Simulation summary

With rev-vdW-DF2, we obtain for HCOOH(ads) → COOH(ads) + H(ads) on MeCp-covered Ir(211) (1.6 MeCp/nm²) (1.82 nm² of surface per periodic cell) a carbon-hydrogen distance in the activated complex (bond being broken) of 1.19 Å, a magnitude of the imaginary vibrational wavenumber at the saddle point, slab kept rigid of 275 1/cm, a net Bader charge on the adsorbate in the activated complex of -0.36 e and a ZPE correction to E_a,fwd of -0.07 eV.